First-principles data

- low-density amorphous InGaZnO$_{4}$ (5.24 g/cm³), Ga atom (bonded to 4 O; 3.46 Å from the defect) at an O vacancy holding two H (charge +2; as one H on metal and a hydroxyl; the missing O was bonded to 2 In and 2 Zn; nearest metals Zn at 1.9 Å, Zn at 2.0 Å, In at 2.3 Å, In at 2.7 Å and Ga at 3.5 Å): LAK on r²SCAN geometries (remark: such values missed their lab check; a learned potential made the glass) ⁷¹Ga QCC (C_Q) 16.7 MHz